compound & symmetry & case & theory & result \\
\hline
IrCo$_{6}$Ni$_{5}$ & Cmmm & - & PET-OMat-S (machine-learned potential) & cell volume per atom 11.2 Å³/atom \\
C$_{6}$H$_{6}$In$_{2}$Br$_{2}$Se$_{4}$ & P-1 & at 1 GPa & HSE06+D3 & calculated bandgap 3.85 eV \\